When the reaction O-H* + O-Sn(NMe2)3* → (O)2Sn(NMe2)2* + HNMe2 (later ligand exchange; following O-H* + Sn(NMe2)4 → O-Sn(NMe2)3* + HNMe2; the grafted Sn is bonded to two O of the surface) on a-InGaZnO4 with 6.9 OH/nm² (surface cell area 1.16 nm²) is calculated with HSE06-D3(BJ)//r2SCAN+rVV10 (remark: r2SCAN+rVV10 missed its lab check on barriers; one patch of a glass that a learned potential made), the forward reaction barrier, Ea,fwd is 0.94 eV.
We ran r²SCAN on an O atom (of a hydroxyl; neighbours Ga at 1.95 Å (which has 4 O), Zn at 1.96 Å (4 O), In at 2.43 Å (5 O); H at 1.082 Å; 1.08 Å from the defect) at interstitial H (charge -1; as a hydroxyl; nearest metals Zn at 2.4 Å, Ga at 2.5 Å, In at 2.6 Å, In at 2.7 Å and In at 2.8 Å) in amorphous mixed oxide of indium, gallium and zinc in the atomic proportions 5:1:3 (remark: such values missed their lab check; a learned potential made the glass; metals trap two of the electrons, and in HSE06 such forms are almost never as stable as charge +1; the sign means little, as η is near 1) and found that its ¹⁷O quadrupolar coupling constant C_Q is 1.80 MHz and its EFG asymmetry parameter η is 0.66.